DFT results

SevenNet-0 (machine-learned potential) run on Ga₄PBiSb₂ (space group Pmm2) finished: lowest Γ-point phonon frequency excluding acoustic modes (imaginary reported as negative) = 41.23 cm^-1
HSE12s run on VTi₃Zr₂O₂ (space group Imm2), -2.4% strain applied along the [010] axis finished: V/N = 13.9 Å3/atom
HSE06 run on Al₃PdSr (space group I4mm), strained +1.12% in shear between [001] and [110] (remark: without LO-TO splitting) finished: ω_max(Γ) = 288 cm^-1
HSE06 run on BiLuAg₂Te₄ (space group P2/m) finished: calculated E_gap = 0.25 eV
r2SCAN run on Y₂MgO₄ (space group Cmcm) (remark: without LO-TO splitting) finished: ω_max(Γ) = 590 cm^-1
r2SCAN run on AlIrNiTi (space group F4̄3m), P = 8 GPa finished: V/N = 13.0 Å3/atom
rVV10 run on HfW2O8 (space group P-3m1), -1.6% biaxial strain in the (0001) plane finished: V/N = 16.4 Å3/atom
r2SCAN run on Mo₂V₃ (space group R3̄m), P = 3 GPa finished: calculated E_gap = 0.00 eV